## I2 O1 Sr2 (Ibam), anion: I
r²SCAN results
energy of hydrolysis to HI: 0.52 eV per H₂O